Computed values

Within PBEsol, a neutral P-on-Cd antisite (3-fold site) in KCd4P3 (R-3m) (under -3% of biaxial strain in the (0001) plane, 32-atom cell) (remark: doubtful: the moment doesn't fit the electron count, so bands are partly filled on this k-mesh) is found to have a net spin moment of the cell of 0.633 μB and a largest spin moment on one atom of 0.098 μB.